Computed values

Within r2SCAN+rVV10, a free-standing (100) film of 6 cation layers cut from brookite (Pbca) TiO2 (indexed on a 9.2 × 5.4 × 5.1 Å cell, with 1 × (O added as a peroxide) on each face per 28 Å² cell) (remark: not checked against measurements) is found to have a surface formation energy (mean of both faces, relative to the crystal and free O2 at 0 K) of 1.60 J/m^2, an energy change on O2 uptake by the bare film to form peroxide, per oxygen atom added (negative if favored) of 0.391 eV, an unsigned vacuum potential jump ΔV_vac between opposite faces of 0.01 eV and an IE shift vs. bare film (from bulk Ev, avg. of both faces) of 0.09 eV.
Within r2SCAN+rVV10, a free-standing ZrO2 slab (parent phase: non-polar orthorhombic Pbcn, orientation: (110), cation layers: 4) (indexed on a 5.0 × 5.6 × 5.2 Å cell, with 3 H2O taken up on each face per 39 Å² cell) (remark: this method missed its lab check; the Pbcn crystal isn't quite a minimum; it may have no barrier to the lower form; only metastable) is found to have a surface formation energy (mean of both faces, relative to the crystal and free H2O at 0 K) of -0.31 J/m^2 and an average adsorption energy E_ads per H2O molecule, referenced to the clean slab (negative if favourable) of -1.603 eV.
polar o-HfO2 (010) (bulk Pmn2_1, free-standing slab, 6 cation layers) (indexed on a 3.4 × 5.1 × 3.8 Å cell, bare) was studied in one-shot HSE06 on r2SCAN+rVV10 orbitals and geometries (remark: not checked against measurements), where its surface formation energy (mean of both faces) equals 0.88 J/m^2, its relative energy with the bulk monoclinic (P21/c) phase set to zero equals 371.2 meV per cation and its energy of the parent bulk crystal relative to the bulk monoclinic (P21/c) phase equals 136.2 meV per cation.
Within one-shot HSE06 on r2SCAN+rVV10 orbitals and geometries, a free-standing (011) film of 12 cation layers cut from monoclinic (P21/c) Hf0.5Zr0.5O2 (Hf and Zr in alternate planes, bare) (remark: not checked against measurements) is found to have a surface formation energy (mean of both faces) of 1.54 J/m^2 and a relative energy with the bulk monoclinic (P21/c) phase set to zero of 302.1 meV per cation.
Within LDA on r2SCAN+rVV10 geometries, a free-standing wurtzite (P6_3mc) GaN(0001) slab with 4 cation layers (2×2 cell, with 3 × (OH⁻ added on the positive face and H⁺ added on the negative face) per 35 Å² cell) (remark: not checked against measurements) is found to have a surface formation energy (mean of both faces, relative to the crystal and free H2O at 0 K) of 0.16 J/m^2 and a relative energy (bulk P63mc wurtzite plus free H2O at 0 K set to zero) of 44.0 meV per cation.
Within one-shot HSE06 on r2SCAN+rVV10 orbitals and geometries, the 3-cation-layer free-standing (110) slab of NaCl-type AlN (Fm-3m) (bare) (remark: not checked against measurements; unsure, as the film's gap is nearly or fully closed in r2SCAN+rVV10) is found to have a surface formation energy (mean of both faces) of 3.89 J/m^2 and an energy referenced to the bulk hexagonal wurtzite (P63mc) crystal of 2174.6 meV per cation.
AlCu(110) surface [C2/m] (outer planes as cut: Cu/Al/Al/Al at depths of 0.0/0.5/0.9/1.4 Å, axes: 12.1 × 4.1 × 6.9 Å) was studied in r2SCAN+rVV10//rev-vdW-DF2 (remark: not checked against measurements), where its surface formation energy (at mid-range chemical potentials) equals 1.98 J/m^2.
Within optB88-vdW//rev-vdW-DF2, Ni2Si(101) surface [Pnma] (outer planes as cut: Si/Ni/Ni/Ni at depths of 0.0/0.2/0.3/0.7 Å, axes: 5.0 × 3.7 × 7.0 Å) (remark: not checked against measurements) is found to have a surface formation energy (at mid-range chemical potentials) of 1.95 J/m^2.
Within RPBE//rev-vdW-DF2, the (102) surface of RhSi [Pnma] (outer planes as cut: Rh/Rh/Si/Rh at depths of 0.0/0.5/1.1/1.4 Å, axes: 5.6 × 3.1 × 6.4 Å) (remark: not checked against measurements) is found to have a surface formation energy (at mid-range chemical potentials) of 1.88 J/m^2.
Si3Ti5(10-10) surface [P6_3/mcm] (outer planes as cut: Ti2/Ti2/Si2/Si2 at depths of 0.0/0.5/0.9/2.3 Å) was studied in RPBE//rev-vdW-DF2 (remark: not checked against measurements), where its surface formation energy (at mid-range chemical potentials) equals 2.26 J/m^2.
Within LDA on rescaled PBEsol geometries, the (4 3 -1) free surface of W [Im-3m] (unreconstructed, vicinal to (110)) (remark: not checked against measurements) is found to have a surface formation energy of 3.87 J/m^2.
a substrate-free (100) film of beta-Ga2O3 (C2/m) made up of 4 cationic layers (indexed on a 12.2 × 3.0 × 5.8 Å cell, bare) was studied in LDA on r2SCAN+rVV10 geometries (remark: not checked against measurements), where its surface formation energy (mean of both faces) equals 0.77 J/m^2, its energy relative to the bulk β (C2/m) phase equals 213.6 meV per cation and its unsigned vacuum potential jump ΔV_vac between opposite faces equals 0.01 eV.
Within LDA on rescaled PBEsol geometries, the (112) surface of TiN [Fm-3m] (unreconstructed, vicinal to N-ended (111), second lowest-energy edge termination in PBEsol at midway chemical potentials, whose least coordinated atom is Ti with 3 neighbours, with 1.3 fewer N atoms per period than the crystal and its terraces would have) (remark: not checked against measurements) is found to have a surface formation energy (chemical potentials midway between the pure elements' limits) of 3.49 J/m^2.
Within one-shot HSE06 on r2SCAN+rVV10 orbitals and geometries, the 6-cation-layer free-standing (100) slab of C2/m θ-Al2O3 (indexed on a 11.8 × 2.9 × 5.6 Å cell, 2×1 cell, with 2 HCl taken up on each face per 33 Å² cell) (remark: not checked against measurements) is found to have a surface formation energy (mean of both faces, relative to the crystal and free HCl at 0 K) of 0.35 J/m^2, a 0 K formation energy E_f relative to bulk corundum (R-3c) and HCl(g) of 104.7 meV per cation, an energy of the crystal that it was cut from relative to the bulk α (corundum, R-3c) phase of 45.1 meV per cation and an average adsorption energy E_ads per HCl molecule, referenced to the clean slab (negative if favourable) of -0.330 eV.